Simulation summary

Task: estimate the PBEsol result for a (1 1 0)-oriented surface of MoCo2Al (space group Fm-3m, no. 225) (4.1 Å thick).
Answer: vacuum work function 4.88 eV

Q: What does MS0 give for a neutral vanadium antisite on the P site (9-fold site) in HfV6P4 (space group P-6m2, no. 187) (cell size N_atoms = 33) (remark: doubtful: the average over energy may be far from the value at the Fermi level itself, and can even change the other way)?
A: The average DOS within approximately ±0.4 eV of the Fermi level is 0.807 states/eV per atom.

Task: estimate the r2SCAN+rVV10 result for a Pb atom occupying a Li lattice site in LiHFeAsO5 (space group P-1, no. 2) (1 out of 4) (remark: not the ground state).
Answer: net magnetic moment of the simulation cell (spin only) 19 μ_B and largest atomic spin magnetic moment 4.050 μ_B

Q: What does DSH give for Hf substituting for W in WO3 (space group P4/nmm) (25% Hf)?
A: The calculated largest Eg near the Fermi energy is 2.037 eV, the calculated E_LUMO − E_HOMO is 0.894 eV, the net magnetic moment of the simulation cell (spin only) is 2 μ_B and the largest atomic spin magnetic moment is 1.153 μ_B.
As measured, undoped WO3 (P21/c) has a band gap of 2.6 eV (bulk).